crystal & space group & system & theory & remark & energy of substitution [eV] \\
\hline
GeSi5 & Pm & Al substituting for Ge, 1 in 8 & PET-OMat-S (machine-learned potential) & - & 0.48 \\
Ag3 Ca3 Ga1 & P$\bar{1}$, #2 & Cd dopant on a Ga site (CdGa), 1 in 4 & r2SCAN meta-GGA & - & 0.30 \\
Al1 As3 In5 P3 & P1, #1 & N dopant on a P site (NP) (site 3 of 3), 1 in 6 & HSE06 hybrid DFT & doubtful: it includes the strain energy of another functional's geometry & 1.18 \\
Cr3 Si1 & Pm$\bar{3}$n, #223 & Ge dopant on a Cr site (GeCr), 1 in 24 & DFT (PBEsol) & - & 1.97 \\
In1 Na5 S4 & P2$_{1}$/m, #11 & Al dopant on an In site (AlIn), 1 in 4 & DFT (PBEsol) & - & -1.34 \\
Ag1 Pd1 Sc1 & I4mm, #107 & Pt dopant on a Pd site (PtPd), 1 in 9 & DFT (PBEsol) & - & -0.44 \\
Au8 Ba3 Sn3 & P$\bar{1}$, #2 & Al dopant on a Sn site (AlSn) (5-fold site), 1 in 6 & MACE-MPA-0 (machine-learned potential) & - & -0.16 \\
Mg3Sc2Ru & P4/mmm & Li substituting for Mg (next to 12 Mg), 1 in 27 & HSE06 hybrid DFT & - & -0.08 \\
super-Cmcm InSb & - & Fe dopant on an In site (FeIn) (site 2 of 2), 1 in 12 & AM05 & doubtful: it includes the strain energy of another functional's geometry & 1.80 \\
Ge3 Hf1 O8 & C2/m, #12 & Si dopant on a Ge site (SiGe) (site 2 of 2), 1 in 9 & r2SCAN+D3(BJ) & - & -2.93 \\
Mg1 Na1 Sb1 & P4/nmm, #129 & Si dopant on a Sb site (SiSb), 1 in 16 & r2SCAN+SOC & doubtful: it includes the strain energy of another functional's geometry & 2.28 \\
CrSbSe3 & Pnma & Sn substituting for Sb, 1 in 8 & MACE-MPA-0 (machine-learned potential) & - & -0.47 \\